Calculations on a free-standing (100) film of 7 cation layers cut from rock salt (Fm-3m) MgO (3×3 cell, bare, doped with 1 Sr for Mg per 79 Å² cell, dopants in the second cation layer) with r2SCAN on r2SCAN+rVV10 geometries (remark: the same calculation in r2SCAN+rVV10 missed its lab check) yield a segregation energy from the film's middle (negative if favorable) of -0.143 eV per Sr. With LDA on r2SCAN+rVV10 geometries, we obtain for a slab model of the monoclinic Hf₀.₅Zr₀.₅O₂ (111) surface (P21/c, free-standing, 6 cation layers) (Hf and Zr in alternate planes, bare, doped with 1 Sr for Hf and 1 O vacancy per 49 Å² cell, dopants in the second cation layer) (remark: the same calculation in r2SCAN+rVV10 missed its lab check) a segregation energy from the film's middle (negative if favorable) of -1.185 eV per Sr. Calculations on a slab model of the monoclinic ZrO₂ (1̄11) surface (P21/c, free-standing, 6 cation layers) (with 2 H2O taken up on each face, doped with 1 Sr for Zr and 1 O vacancy per 44 Å² cell, dopants in the second cation layer) with LDA on r2SCAN+rVV10 geometries (remark: the same calculation in r2SCAN+rVV10 missed its lab check) yield a segregation energy from the film's middle (negative if favorable) of -0.334 eV per Sr. With PBEsol on r2SCAN+rVV10 geometries, we obtain for a free-standing rutile (P42/mnm) TiO₂(110) slab with 6 cation layers (2×1 cell, bare, doped with 1 Sr for Ti and 1 O vacancy per 38 Å² cell, dopants in the second cation layer) (remark: the same calculation in r2SCAN+rVV10 missed its lab check) a segregation energy from the film's middle (negative if favorable) of -0.319 eV per Sr.